Simulation summary

Compound  Space group  System  Method  Remark  Result
tricalcium divanadate  C2/m, #12  -  HSE06  -  V/N 13.1 Å³ per atom
Y3AsS2  P-3m1  (10-10) surface, 10.2 Å film  r2SCAN  -  density of states N(E) averaged over approximately E_F ± 0.2 eV 0.448 states/eV per atom
MgCd2Hg2Se5  I-4m2, #119  -  PBEsol  -  G_Hill 14.73 GPa; E_VRH 40.31 GPa; C11 76.10 GPa; C12 32.51 GPa; C13 45.23 GPa; C33 59.68 GPa
ZrTiN  Pmn21  (100) surface, 6.3 Å film  r2SCAN  -  WF 3.02 eV
Co2Ni  I4/mmm  -  MEAM (force field)  -  C44 101.8 GPa; Poisson's ratio (Hill) 0.308; longitudinal wave velocity of the polycrystalline aggregate 5.980 km/s; isotropic aggregate V_S 3.148 km/s; θ_D from the mean sound velocity 471.0 K
Zr2TiNi4Sb4  I-42m  neutral Ti-on-Ni antisite, 33-atom cell, from the pure elements  r2SCAN  -  ΔE_f 0.62 eV
europium tantalate  C2/c, #15  neutral Ta vacancy (V_{Ta}), 24-atom supercell  r2SCAN  -  density of states N(E) averaged over approximately E_F ± 0.4 eV 0.494 states/eV per atom; degree of spin polarisation around E_F 96.92 %; M_tot per cell 19 μB; maximum atom-resolved spin moment 5.796 μB
anhydrous magnesium sulfate (100)  I41/amd, #141  9.9 Å thick film  HSE06  -  average distance from each atom to its closest neighbor 1.585 Å; distance between the top and bottom atomic planes of the slab 8.975 Å; separation of the closest pair of atoms 1.449 Å
Zr2FePt9  P4/mmm, #123  -  PBEsol  not the ground state  density of states N(E) averaged over approximately E_F ± 0.4 eV 0.627 states/eV per atom; degree of spin polarisation around E_F -29.78 %; maximum atom-resolved spin moment 3.467 μB
Sc3Ir2Ga3  P31m  La substituting for Sc, 1 in 9  vdW-DF-C09  doubtful: it includes the strain energy of another functional's geometry  substitution energy E_sub 0.75 eV
Mo4S5SeTe2  Pm  neutral S vacancy (site 2 of 5), 24-atom cell, from the pure elements  HSE06+D3(BJ)  doubtful: it includes the strain energy of another functional's geometry  ΔE_f 3.88 eV
cubic CaSiO3 perovskite  Pm-3m  Gd substituting for Ca, 1 in 8  HSE06  doubtful  M_tot per cell 7.25 μB; maximum atom-resolved spin moment 6.897 μB